Simulation summary

* bare GaN(10-10) surface, ordered monolayer of the thiol C6H5F9S (R-SH → RS* + H*, R = 1H,1H,2H,2H-perfluorohexyl, H* on a surface anion), 2.03 × 10¹⁴ molecules/cm², 1 per cell: r2SCAN+rVV10 on rev-vdW-DF2 geometries (remark: not checked against measurements) average reaction energy per adsorbate (uncoated surface and gas as reference, negative = favourable) -3.50 eV
* bare (001) surface of the monoclinic polymorph of ZrO2, ordered monolayer of the alcohol C4H10O (R-OH → RO* + H*, R = butyl, H* on a surface anion), 2.48 × 10¹⁴ molecules/cm², 2 per cell: r2SCAN+rVV10 on rev-vdW-DF2 geometries (remark: not checked against measurements; the surface may rebuild to a lower form) average reaction energy per adsorbate (uncoated surface and gas as reference, negative = favourable) -2.52 eV
* bare (0001) surface of θ-TaN ending in an Ta layer, ordered monolayer of the thiol C6H6S (R-SH → RS* + ½ H2, R = phenyl), 3.36 × 10¹⁴ molecules/cm², 1 per cell: r2SCAN+rVV10 on rev-vdW-DF2 geometries (remark: not checked against measurements; the uncoated surface has a lower, rebuilt form; a ring has leant over, and binds through its carbons) average reaction energy per adsorbate (uncoated surface and gas as reference, negative = favourable) -4.29 eV
* bare RuAl(110) surface, ordered monolayer of the carboxylic acid C9H18O2 (R-COOH → RCOO* + ½ H2, R = octyl), 3.99 × 10¹⁴ molecules/cm², 1 per cell: optB88-vdW on rev-vdW-DF2 geometries (remark: not checked against measurements; r2SCAN+rVV10's magnetism here may be an artefact) average reaction energy per adsorbate (uncoated surface and gas as reference, negative = favourable) -2.32 eV
* bare wurtzite ZnO(10-10), ordered monolayer of the thiol C12H10S (R-SH → RS* + H*, R = biphenyl-4-yl, H* on a surface anion), 2.98 molecules per nm², 1 per cell: BEEF-vdW on rev-vdW-DF2 geometries (remark: not checked against measurements) average reaction energy per adsorbate (uncoated surface and gas as reference, negative = favourable) -2.36 eV
* bare AlN(10-10), ordered monolayer of the sulfonic acid C8H18O3S (R-SO3H → RSO3* + H*, R = octyl, H* on a surface anion), 4.32 molecules per nm², 2 per cell: BEEF-vdW on rev-vdW-DF2 geometries (remark: not checked against measurements) average reaction energy per adsorbate (uncoated surface and gas as reference, negative = favourable) -4.58 eV
* bare Al(111), ordered monolayer of the phosphonic acid C12H27O3P (R-PO(OH)2 → RPO3H* + ½ H2, R = dodecyl), 4.84 molecules per nm², 1 per cell: rev-vdW-DF2 (remark: not checked against measurements; a thicker slab binds a little more weakly) average reaction energy per adsorbate (uncoated surface and gas as reference, negative = favourable) -3.35 eV, grafting energy per unit area from the vapour onto the ungrafted surface (negative = favourable) -16.2 eV/nm²
* rutile SnO2, clean (110) surface, ordered monolayer of the phosphonic acid C12H27O3P (R-PO(OH)2 → RPO3H* + H*, R = dodecyl, H* on a surface anion), 2.33 × 10¹⁴ molecules/cm², 1 per cell: optB88-vdW on rev-vdW-DF2 geometries (remark: not checked against measurements; sensitive to the slab's thickness; protons moved, so the layer isn't quite the equation's product) average reaction energy per adsorbate (uncoated surface and gas as reference, negative = favourable) -5.05 eV